We ran r²SCAN+rVV10 on a gain peak (mostly the O-H stretch of hydrogen-bonded OH bonded to Si; the higher in wavenumber of 2 such) in the infrared difference spectrum (after less before, reacting groups only, field normal to the surface, 20 cm-1 line width) of the step Hf-O-H* + ZnEt2 → Hf-O-ZnEt* + C2H6 (earlier: HfCl4 binds at O-H and loses Cl as HCl, then H2O replaces the grafted group's Cl with OH, releasing HCl (three times)) on (101) surface of α-cristobalite SiO₂ with 4.9 Q³ silanols/nm² (A_cell = 1.6 nm²) (remark: not checked against measurements; the product may have lower forms) and found that its infrared intensity gained (per cell, as that of one line of the same height) is 140 km/mol.
We ran r²SCAN+rVV10 on a gain peak (mostly the umbrella of CH3 bonded to C) in the infrared difference spectrum (after less before, reacting groups only, field normal to the surface, 20 cm-1 line width) of the step AlMe2(OiPr) → AlMe(OiPr)* + Me* on bare Mo(110) (1.1 nm² cell) (remark: not checked against measurements; the product may have lower forms) and found that its infrared intensity gained (per cell, as that of one line of the same height) is 7.6 km/mol.
We ran r²SCAN+rVV10 on a gain peak (mostly the C-H stretch of CH3 bonded to Al and Hf; the higher in wavenumber of 2 such) in the infrared difference spectrum (after less before, reacting groups only, field normal to the surface, 20 cm-1 line width) of the step O-H* + AlMe3 → O-AlMe2* + CH4 on hydroxylated monoclinic HfO2(-111), with 2.3 terminal OH and 2.3 bridging OH per nm² (1.3 nm² cell) (remark: not checked against measurements; the product may have lower forms) and found that its infrared intensity gained (per cell, as that of one line of the same height) is 16 km/mol.
We ran r²SCAN+rVV10 on a gain peak (mostly the rock of CH3 bonded to N) in the infrared difference spectrum (after less before, reacting groups only, field normal to the surface, 20 cm-1 line width) of the step O-H* + Hf(NMe2)4 → O-Hf(NMe2)3* + HNMe2 on β-Si3N4(0001) with 6.0 OH and 6.0 NH per nm² (1.5 nm² cell) (remark: not checked against measurements; the product may have lower forms) and found that its infrared intensity gained (per cell, as that of one line of the same height) is 12 km/mol.
We ran r²SCAN+rVV10 on a gain peak (mostly the symmetric Si-H stretch of SiH3 bonded to Ge) in the infrared difference spectrum (after less before, reacting groups only, field normal to the surface, 20 cm-1 line width) of the step SiH4(g) → SiH3* + H* (at neighbouring atoms of two dimers in one row (bare Si and bare Ge)) on pristine Si(001)(2×1) (A_cell = 2.4 nm²) (remark: not checked against measurements; the product may have lower forms) and found that its infrared intensity gained (per cell, as that of one line of the same height) is 20 km/mol.
When a gain peak (mostly the symmetric C-H stretch of CH3 bonded to Al and Rh) in the infrared difference spectrum (after less before, reacting groups only, field normal to the surface, 20 cm-1 line width) of the step AlMe3 → AlMe2* + Me* on bare Rh(111) (1.0 nm² cell) is calculated with r²SCAN+rVV10 (remark: not checked against measurements; the product may have lower forms), the infrared intensity gained (per cell, as that of one line of the same height) is 4.3 km/mol.
We ran r²SCAN+rVV10 on a gain peak (mostly the symmetric C-H stretch of CH3 bonded to Pt) in the infrared difference spectrum (after less before, reacting groups only, field normal to the surface, 20 cm-1 line width) of the step Pt(MeCp)Me3 → C9H15Pt* + H* (Pt(MeCp)Me3 dissociates at a C-H bond of the ring's methyl) on Ru(0001) with 0.25 ML of O in hcp hollows, (2×2) (A_cell = 1.0 nm²) (remark: not checked against measurements; the product may have lower forms) and found that its infrared intensity gained (per cell, as that of one line of the same height) is 27 km/mol.
When a gain peak (mostly the O-H stretch of hydrogen-bonded OH bonded to Ga and In; the lower in wavenumber of 2 such) in the infrared difference spectrum (after less before, reacting groups only, field normal to the surface, 20 cm-1 line width) of the step O-H* + O-WF5* → (O)2WF4* + HF (earlier: WF6 binds at O-H and loses F as HF) on amorphous InGaZnO4 with 6.9 OH per nm² (1.2 nm² cell) is calculated with r²SCAN+rVV10 (remark: not checked against measurements; one small patch, and a learned potential made the glass; the product may have lower forms), the infrared intensity gained (per cell, as that of one line of the same height) is 18 km/mol.
When a gain peak (mostly the umbrella of CH3 bonded to N) in the infrared difference spectrum (after less before, reacting groups only, field normal to the surface, 20 cm-1 line width) of the step Ge-H* + Hf(NMe2)4 → Ge-Hf(NMe2)3* + HNMe2 on hydrogen-terminated germanium (111) with one hydrogen atom on every surface atom (A_cell = 1.2 nm²) is calculated with r²SCAN+rVV10 (remark: not checked against measurements; the product may have lower forms), the infrared intensity gained (per cell, as that of one line of the same height) is 1.9 km/mol.
When a gain peak (mostly the Ir-H stretch of IrH bonded to 9 Ir) in the infrared difference spectrum (after less before, reacting groups only, field normal to the surface, 20 cm-1 line width) of the step H2O → OH* + H* (H2O dissociates at a bond to H) on clean Ir(111) (A_cell = 1.0 nm²) is calculated with r²SCAN+rVV10 (remark: not checked against measurements; the product may have lower forms), the infrared intensity gained (per cell, as that of one line of the same height) is 4.5 km/mol.